Computed values

HSE06@PBE run on cubic yttria in Ia3̄ finished: calculated VBM–CBM gap = 5.65 eV; vs expt.: band gap 5.8 eV